* BaCa2ScTi2O9 (P-3m1): PBEsol DOS within ~0.4 eV of E_F 0.424 states/eV per atom, maximum zone-centre phonon frequency ω_max of the modelled cell 778.1 cm^-1
* Mg-Pd-Zn-Ga compound MgPd4Zn2Ga (P4/mmm): PBEsol DOS within ~0.4 eV of E_F 0.297 states/eV per atom
* Mg-Zn-Ga compound MgZn3Ga2 (Immm): HSE12 DOS within ~0.4 eV of E_F 0.214 states/eV per atom
* Pd-Ni-Cu-Ga compound PdNiCuGa (I-4m2), silicon dopant on a gallium site, 1 in every 8 substituted: r2SCAN DOS within ~0.4 eV of E_F 0.327 states/eV per atom
* TiV5Sb2 (P-4m2), Si substituting for Sb, 1 in 8: PBEsol DOS within ~0.4 eV of E_F 1.112 states/eV per atom
* Mg-Pd compound Mg4Pd3 (R-3), neutral palladium antisite on the magnesium site (next to 7 Mg and 7 Pd), 28 atoms per supercell: SOGGA DOS within ~0.4 eV of E_F 0.398 states/eV per atom
* Mo-Ir compound MoIr7 (Fm-3m), neutral molybdenum antisite on the iridium site (next to 12 Ir), 32 atoms per supercell: HSE06 DOS within ~0.4 eV of E_F 0.611 states/eV per atom
* Nb-Pt-Sn compound Nb14PtSn (Cmmm): r2SCAN DOS within ~0.4 eV of E_F 0.983 states/eV per atom
* Sr2MnRh4Sb3 (P-4m2), Bi substituting for Sb (4-fold site), 16.7% Bi: HISS (remark: not the ground state) DOS within ~0.4 eV of E_F 0.415 states/eV per atom, spin polarisation in the vicinity of the Fermi level -9.40 %, total spin magnetic moment of the cell 7.695 Bohr magnetons, maximum site-projected spin moment 4.541 Bohr magnetons
* triiron aluminide (Fm-3m), platinum dopant on an iron site (next to 4 Al and 4 Fe), x_Pt = 4.17%: r2SCAN DOS within ~0.4 eV of E_F 0.688 states/eV per atom, spin polarisation in the vicinity of the Fermi level -50.11 %, total spin magnetic moment of the cell 57.17 Bohr magnetons, maximum site-projected spin moment 2.770 Bohr magnetons
* Ta-Mo compound Ta7Mo (C2/m), hafnium dopant on a tantalum site (next to 8 Ta), 1 in every 28 substituted: PBEsol DOS within ~0.4 eV of E_F 1.205 states/eV per atom
* Ti-Rh compound Ti2Rh (Cmcm), neutral vacant titanium site (next to 4 Rh and 10 Ti), 36 atoms per supercell: HSE06 DOS within ~0.4 eV of E_F 0.578 states/eV per atom